Simulation summary

formula, symmetry, case, method, remark, result, experiment
monoclinic gadolinium niobate, -, "Te substituting for Nb, 1 in 4", r2SCAN, -, substitution energy E_sub 7.76 eV, -
TiPo(11-20) slab, "P6_3/mmc, #194", 7.4 Å film, TM, -, density of states N(E) averaged over approximately E_F ± 0.4 eV 1.035 states/eV per atom, -
nickel cobalt sulfide, "I4_1/amd, #141", "Ga substituting for Ni, 1 in 4", PBEsol+DMFT, -, largest long-lived d-shell local moment in the paramagnetic state 0.195 Bohr magnetons; maximum instantaneous local moment of a d shell 1.337 Bohr magnetons, -
IrRh2Ni2Al5, "R3m, #160", "Si substituting for Al (next to 1 Ir, 1 Ni and 6 Rh), 20% Si", PBEsol, -, density of states N(E) averaged over approximately E_F ± 0.4 eV 0.356 states/eV per atom, -
delafossite CuInO2, R-3m, -, optPBE-vdW, -, VRH shear modulus G 35.67 GPa; isotropic Young's modulus in the Voigt–Reuss–Hill (VRH) scheme 97.28 GPa; stiffness matrix element C11 162.9 GPa; stiffness matrix element C12 67.59 GPa; stiffness matrix element C13 90.05 GPa; stiffness matrix element C33 302.2 GPa, -
SrLa2Cu3Ag3, "P-62m, #189", -, PBEsol, -, mean atomic volume 22.3 Å3/atom, -
Pd8Al, "I4/mmm, #139", -, HSE06, -, density of states N(E) averaged over approximately E_F ± 0.2 eV 0.783 states/eV per atom, -
Pd7Au3, C2/m, -, MACE-MPA-0 (machine-learned potential), -, VRH shear modulus G 44.32 GPa; isotropic Young's modulus in the Voigt–Reuss–Hill (VRH) scheme 120.6 GPa; isotropic Poisson ratio (VRH) 0.360; longitudinal wave velocity of the polycrystalline aggregate 3.854 km/s; S-wave velocity of the polycrystalline material 1.801 km/s; elastic Debye temperature θ_D 238.4 K, -
Y6RuI10, P-1, "neutral I interstitial, 34-atom cell", HSE06, "doubtful: the cells may be in different spin or electronic states, so their differences needn't come from the stated change", theoretical widest band gap in the vicinity of the Fermi level 1.001 eV; theoretical energy separation between the highest filled and lowest empty states 0.490 eV, -
Sc6InGaAl4N12, "Cm, #8", -, MACE-MPA-0 (machine-learned potential), -, formation energy -1.30 eV per atom, -
Mg2Cd2Se3Te, "Cm, #8", "Cu substituting for Cd (next to 4 Se), 1 in 8", r2SCAN, -, lattice constant a 14.41 Å; unit-cell parameter b 4.274 Å; unit-cell parameter c 7.531 Å; average distance from the dopant site to its 4 nearest neighbors 2.472 Å; relative variation of the volume per atom -2.005 %, -
Pd2Ni6N(111) slab, "Fm-3m, #225", 12.7 Å film, HSE06, -, theoretical E_gap 0.00 eV, -
CaMg2Pd9, "P4/mmm, #123", "neutral Pd vacancy (site 1 of 4), 24-atom cell", OFR2, -, density of states N(E) averaged over approximately E_F ± 0.4 eV 0.783 states/eV per atom, -
SrCaPdNiAs4, "P1, #1", -, vdW-DF3-opt2, doubtful: it includes the strain energy of another functional's geometry, enthalpy of mixing ΔH_mix from the Amm2 end members Sr2PdNiAs4 and Ca2PdNiAs4 3.430 meV per atom, -
Mn4Fe2GeSi, "P-4m2, #115", "neutral Fe antisite on the Si site, 32-atom cell", r2SCAN, -, density of states N(E) averaged over approximately E_F ± 0.4 eV 0.709 states/eV per atom; degree of spin polarisation around E_F 2.73 %; total spin magnetic moment of the cell 63.11 Bohr magnetons; largest atomic spin magnetic moment 3.225 Bohr magnetons, -
LaAsP(010) slab, "P2_1/c, #14", 13.4 Å film, PBEsol, -, surface energy σ 0.83 J/m2, -
calcium iodide, "R-3m, #166", "two-dimensional crystal, 4 layers", HSE06+D3, -, EA 2.50 eV, -
RhPt2Zn4, I4/mmm, -, LDA, -, density of states N(E) averaged over approximately E_F ± 0.4 eV 0.297 states/eV per atom, -
Mg3PdAl3Ge2, "P-62m, #189", -, r2SCAN+rVV10, -, density of states N(E) averaged over approximately E_F ± 0.2 eV 0.180 states/eV per atom, -
LaYS2, "R-3m, #166", "neutral S vacancy, 28-atom cell, from the pure elements", PBEsol, -, E_form 4.65 eV, -
Sr2OTe(110) slab, "Cmcm, #63", 12.2 Å film, HISS+SOC, doubtful: it includes the strain energy of another functional's geometry, surface energy σ 0.66 J/m2, -
Pd2Te3, R-3m, "neutral Pd vacancy, 35-atom cell", r2SCAN, -, mean outward relaxation of the nearest neighbours around the defect 0.146 Å; greatest distance moved by any host atom 0.173 Å, -
Eu2Mg4SiGe3, Amm2, -, PBEsol, -, theoretical E_gap 0.00 eV, -
trinickel aluminide(100) slab, "Pmmn, #59", 8.1 Å film, PBEsol, -, surface energy σ 2.17 J/m2, -
barium zirconate, "R-3c, #167", -, HSE06, -, theoretical E_g^dir 4.737 eV, "BaZrO3 (cubic perovskite, Pm-3m): smallest direct gap = 5.3 eV (Γ-Γ)"
Na2Al2SSe3, C2, "neutral O interstitial, 48-atom cell, from the pure elements", vdW-DF-cx, doubtful: it includes the strain energy of another functional's geometry, E_form -1.67 eV, -
MgZnIn, "P-6m2, #187", -, r2SCAN, -, lattice constant a 4.606 Å; unit-cell parameter c 3.340 Å; mass per unit volume 5.534 g/cc; mean nearest-neighbour distance 2.820 Å; shortest interatomic contact 2.659 Å, -
CoCu2Al3(11-20) slab, "P3m1, #156", 5.4 Å film, vdW-DF-cx, -, E_vac − E_F 4.20 eV, -
sodium gallate(010) slab, "Pna2_1, #33", 7.2 Å film, PBEsol+D3, -, ionization potential (IP) 5.66 eV, -
thallium manganese chloride(001) slab, "Pnma, #62", 21.7 Å film, r2SCAN, -, surface energy σ 0.15 J/m2, -
Mn3Co5Ni2, P4/mmm, -, HSE06, not the ground state, density of states N(E) averaged over approximately E_F ± 0.2 eV 0.289 states/eV per atom; degree of spin polarisation around E_F -31.64 %; largest atomic spin magnetic moment 3.829 Bohr magnetons, -
Ta2NbFe8Ga, "P3m1, #156", "neutral Fe vacancy (site 3 of 4), 36-atom cell", r2SCAN, "doubtful: the cells may be in different spin or electronic states, so their differences needn't come from the stated change", mean outward relaxation of the nearest neighbours around the defect -0.135 Å; greatest distance moved by any host atom 0.231 Å, -